{"compound": "a free-standing (011) film of 8 cation layers cut from monoclinic (P21/c) ZrO2", "system": "with 3 × (O replaced by 2 F) on each face per 38 Å² cell", "method": "r2SCAN+rVV10", "remark": "not checked against measurements", "mean bond length of F bound to 4 cations (inside the film) [Å]": 2.42, "mean Bader charge of F bound to 4 cations (inside the film) [e]": -0.82}